Calculated properties

[PBEsol ΔSCF on r2SCAN+rVV10 geometries] clean (0001) surface of cobalt, Cl atom (bonded to 3 Co of the surface) of the adsorbed product of the step TiCl4 → TiCl3* + Cl*, surface coverage 1.19 nm⁻² (remark: its lab check passed, but had no case like this; the product may have lower forms): Cl 2p3/2 core-level binding energy (CLBE, Fermi-level reference, aligned to one measured peak) = 198.70 eV
[r2SCAN ΔSCF on r2SCAN+rVV10 geometries] bare (-111) surface of monoclinic HfO2, Cl atom (in Cl3Zr; bonded to Zr) of the adsorbed product of the step ZrCl4 → ZrCl3* + Cl*, surface coverage 0.76 nm⁻² (remark: its lab check passed, but had no case like this; the product may have lower forms): Cl 2p3/2 binding energy (referenced to the vacuum level of the adsorbate-free surface, calibrated to one measured line) = 203.92 eV